First-principles data

When a neutral selenium vacancy (V_Se) (site 2 of 3) in trigonal SnPb₅Se₆ in #164 (36-atom supercell) is calculated with PBEsol, the computed gap between filled and empty levels is 0.000 eV.
When In substituting for Sn in SnGeS2Se2 in P21/m (1 in 4) is calculated with optB86b-vdW (remark: doubtful: the moment doesn't fit the electron count, so bands are partly filled on this k-mesh), the computed gap between filled and empty levels is 0.000 eV.
We ran rVV10 on CrRuFeGe in R3m and found that its computed gap between filled and empty levels is 0.195 eV.
When bismuth replacing platinum (Bi_Pt) in tetragonal PtTl₂Cl₄Br₂ in #139 (1 out of 4) is calculated with r2SCAN+rVV10 (remark: doubtful: a missing or small moment may come from starting with too little spin, or none), the computed gap between filled and empty levels is 0.000 eV.
We ran PBEsol on I substituting for Se (site 2 of 3) in Cd5Zn2Se3Te4 in R3m (1 in 9) and found that its computed gap between filled and empty levels is 0.000 eV.
When a neutral nitrogen vacancy (V_N) in cubic CoLiCs₂C₆N₆ in #225 (32-atom supercell) is calculated with HSE06, the computed gap between filled and empty levels is 2.106 eV, the net spin moment of the cell is 1 μB and the largest spin moment on one atom is 0.531 μB.
We ran rVV10 on a neutral indium vacancy (V_In) (site 3 of 4) in trigonal Ga₂In₄Se₅S in #156 (36-atom supercell) and found that its computed gap between filled and empty levels is 0.000 eV.
We ran LDA on indium replacing magnesium (In_Mg) in trigonal Cu₂Mg₂Sr₃As₄ in #164 (1 out of 8) and found that its computed gap between filled and empty levels is 0.000 eV.
We ran CAM-B3LYP on palladium replacing tantalum (Pd_Ta) in orthorhombic Ta₂O₅ (tantalum pentoxide) in #65 (1 out of 8) and found that its computed gap between filled and empty levels is 3.012 eV, its net spin moment of the cell is 1 μB and its largest spin moment on one atom is 0.357 μB.
When trigonal Ga₆In₆PN₉As₂ in #156 (middle impurity pair) is calculated with HSE06, the computed gap between filled and empty levels is 0.000 eV.
We ran r2SCAN+D3(BJ)-ATM on a neutral arsenic vacancy (V_As) (next to 3 Pd and 6 Y) in trigonal PdYAs in #157 (27-atom supercell) (remark: doubtful: the moment doesn't fit the electron count, so bands are partly filled on this k-mesh) and found that its computed gap between filled and empty levels is 0.000 eV.
We ran rev-vdW-DF2 on trigonal PbLa₂I₂ in #164 and found that its computed gap between filled and empty levels is 0.032 eV.
We ran LDA on a substitutional chlorine atom (Cl_C) (site 2 of 2) in 2H graphite (carbon) (6.25% Cl-doped) and found that its computed gap between filled and empty levels is 0.000 eV.
When Bi substituting for Se (site 1 of 3) in Cd3HgSe4 in Pmn21 (1 in 16) is calculated with optPBE-vdW, the computed gap between filled and empty levels is 0.000 eV.
When monoclinic Ga₄InAs₂Sb₃ in #8 is calculated with r2SCAN+D4, the computed gap between filled and empty levels is 0.174 eV.
We ran r2SCAN+rVV10 on trigonal Tl₂Po in #143 and found that its computed gap between filled and empty levels is 0.187 eV.
We ran LDA on orthorhombic ZnCu₂SiS₂Te₂ in #42 and found that its computed gap between filled and empty levels is 0.051 eV.
When nitrogen replacing phosphorus (N_P) (site 2 of 3) in monoclinic In₆P₃AsSb₂ in #6 (1 out of 6) is calculated with PBEsol, the computed gap between filled and empty levels is 0.000 eV.
We ran SOGGA on selenium replacing sulfur (Se_S) in tetragonal PdZr₂S₄ in #141 (1 out of 16) and found that its computed gap between filled and empty levels is 0.000 eV.
We ran LDA on tetragonal AlIn₂As₂Sb in #119 and found that its computed gap between filled and empty levels is 0.000 eV.
When tellurium replacing chlorine (Te_Cl) in tetragonal CuAgRb₂Br₄Cl₂ in #139 (1 out of 8) is calculated with r2SCAN, the computed gap between filled and empty levels is 0.000 eV.
When bismuth replacing tellurium (Bi_Te) (site 2 of 2) in rhombohedral Zn₄S₃Te in #160 (1 out of 6) is calculated with PBEsol, the computed gap between filled and empty levels is 0.000 eV.
We ran HISS on Pb substituting for Ti in CaTiF5 in C2/c (16.7% Pb) and found that its computed gap between filled and empty levels is 2.984 eV, its net spin moment of the cell is 4 μB and its largest spin moment on one atom is 0.774 μB.
We ran HSE06 on a neutral Sb vacancy in RbAlSbH in R3m (32-atom cell) and found that its computed gap between filled and empty levels is 0.000 eV.
We ran r2SCAN+SOC on a neutral arsenic-on-tellurium antisite (As_Te) (site 1 of 2) in rhombohedral TlAsTe₂ in #160 (28-atom supercell) and found that its computed gap between filled and empty levels is 0.000 eV.
When a neutral yttrium vacancy (V_Y) (site 3 of 3) in monoclinic Y₂Se₃ (yttrium(III) selenide) in #12 (30-atom supercell) is calculated with DD-r2SCANH, the computed gap between filled and empty levels is 1.325 eV, the net spin moment of the cell is 1 μB and the largest spin moment on one atom is 0.560 μB.
When a neutral tellurium self-interstitial (Teᵢ) in triclinic Ge₆SSe₄Te in #1 (24-atom supercell) is calculated with HLE17, the computed gap between filled and empty levels is 0.000 eV.
We ran PBEsol on bismuth replacing silicon (Bi_Si) in cubic BaSi₂ (barium disilicide) in #212 (1 out of 32) (remark: doubtful: the moment doesn't fit the electron count, so bands are partly filled on this k-mesh) and found that its computed gap between filled and empty levels is 0.000 eV.
We ran BEEF-vdW on tin replacing gallium (Sn_Ga) in monoclinic GaCd₂CuS₄ in #8 (1 out of 4) and found that its computed gap between filled and empty levels is 0.000 eV.
When a neutral magnesium-on-indium antisite (Mg_In) (site 2 of 2) in rhombohedral SnIn₂MgO₆ in #146 (40-atom supercell) is calculated with DSH, the computed gap between filled and empty levels is 0.000 eV, the net spin moment of the cell is 1 μB and the largest spin moment on one atom is 0.150 μB.
When sulfur replacing iodine (S_I) in orthorhombic CsH₂I in #59 (1 out of 8) is calculated with r2SCAN (remark: doubtful), the computed gap between filled and empty levels is 1.101 eV.
When Sb substituting for Sn in a sheet of SnGeSe4 (1 in 4) is calculated with LDA, the computed gap between filled and empty levels is 0.000 eV.